Computed values

TaNbCN in P3m1, at 5 gigapascals | WC | density of states N(E) averaged over approximately E_F ± 0.2 eV: 0.388 states/eV per atom | average Fermi velocity: 4.690 10⁵ m/s